First-principles data

hydrogen interstitial near the heterointerface of an amorphous HfO₂ film on amorphous SiO₂, amorphous SiO₂ layer, 2.3 Å away from interface 2, bonded to 1 oxygen when the charge is +1 and to 1 silicon when it is -1, Fermi level at the top of the valence band of amorphous HfO₂, with respect to H₂ molecules by HSE06 hybrid DFT (remark: one site in one model; includes a wider rearrangement of the stack; the H stays a proton, with its electrons on the stack's own atoms; not checked against measurements) => formation energy (q = 0) 1.62 eV
baddeleyite (O₂Zr), interstitial tantalum by r²SCAN with HSE06 band edges (remark: a lower state may be missing; an unsure finite-size correction; such peaks were too low in GaN) => PL peak position for radiative electron capture by the +5 charge state 2.01 eV
single Cd atom inserted into an amorphous SiN:H network with 20 at.% H, q = +2 e, Fermi level in mid-gap, arithmetic mean over the global-minimum sites of the cells by r²SCAN+rVV10 on r²SCAN geometries (remark: not checked against measurements; the glass is a bond-switching model) => solution energy referenced to bulk Cd 2.34 eV, dissolution energy with respect to a free Cd atom 1.01 eV
amorphous SiO₂ with 4.1 × 10¹⁴ F atoms/cm², (cyclopentadienyl)tris(dimethylamido)hafnium adsorbed, 1.45 nm² surface unit cell by r²SCAN+rVV10 (remark: one patch of a glass that a learned potential made; the slab has a lower form) => shortest nitrogen–silicon distance, from the molecule to the surface 1.94 Å, shortest hafnium–fluorine distance, from the molecule to the surface 2.26 Å, relative lengthening of the molecule's most elongated Hf-N bond upon adsorption 15 %, total Bader charge of the adsorbed molecule 0.11 e
hydroxylated α-Al₂O₃(0001) surface with 15.3 bridging OH groups per nm², Al atom (in AlHO; bonded to O, and to 3 O of the surface) of the adsorbed product of the step (O)2AlMe* + H2O → (O)2Al(OH)* + CH4 (earlier: AlMe3 monomer binds at O-H and loses Me as CH4, then the grafted group loses Me as CH4 to another O-H), adsorbed at an areal density of 0.73/nm² by r²SCAN+rVV10 (remark: the product may have lower forms) => r(Al-O) 1.70 Å, shortest Al–O bond length to the surface 1.74 Å, longest Al–O bond length to the surface 1.84 Å, height above the topmost non-hydrogen atom of the adsorbate-free surface 1.0 Å
zinc-blende AlAs (space group F-43m), substitutional titanium on the aluminum site by r2SCAN meta-GGA => Q_Bader(Ti), q = +1 1.57 e, Q_Bader(Ti), q = 0 1.47 e, Q_Bader(Ti), q = -1 1.27 e
one Sc atom on free-standing monolayer 1H-MoSe2 with a vacancy of one Mo and all its six Se neighbours, at the transition state for passing through by r²SCAN+rVV10 => E_def of the sheet 1.22 eV
amorphous In-Ga-Zn oxide (In:Ga:Zn = 2:2:1), Zn atom (bonded to 6 O; to 5 O without the defect; 3.92 Å from the defect) at interstitial H (charge +1; as a hydroxyl; nearest metals Ga at 2.2 Å, Ga at 2.5 Å, Ga at 2.7 Å, In at 2.8 Å and Ga at 3.3 Å) by LAK on r²SCAN geometries (remark: such values missed their lab check; a learned potential made the glass) => ⁶⁷Zn NMR quadrupolar coupling parameter C_Q -23.9 MHz
N₂* ⟶ 2 N* on Al₃Ti(110) with Al termination by harmonic transition-state theory on r²SCAN+rVV10//rev-vdW-DF2 (remark: the same calculation in rev-vdW-DF2 missed its lab check on barriers) => log10 of the forward rate constant in s⁻¹ at 200 °C 10.1, log10 of the forward rate constant in s⁻¹ at 300 °C 10.7, log10 of the forward rate constant in s⁻¹ at 400 °C 11.1, log10(k_rev/s⁻¹) at 300 °C, per site at unit coverages -7.6, log10 of the probability of reaction per surface impingement from the gas at 300 °C -0.5
gas-phase reaction Co(MeCp)(C4H6) → Co(MeCp) + butadiene, C4H6: butadiene by PBE0-D3(BJ) (remark: not checked against measurements) => bond dissociation energy at 298 K (as an enthalpy) 240.5 kJ mol⁻¹, reaction entropy ΔSr (298 K, 1 bar) 211 J/(mol K)
bare bixbyite-type In₂O₃(111), reaction In* + CH3SH(g) → In(SCH3)* + H* (on O) at a top In atom (originally bonded to 5 O), surface unit cell of 1.78 nm² by HSE06-D3(BJ)//r²SCAN+rVV10 (remark: not checked against measurements; a state may be metastable) => reaction energy of the ligand's uptake -1.20 eV
B2 GaRu by r2SCAN meta-GGA (remark: not checked against measurements) => SF, summed over both spins 52.4 Å⁻², average Fermi velocity 6.89 ×10⁵ m/s, density of states at the Fermi level 0.878 states/(eV atom)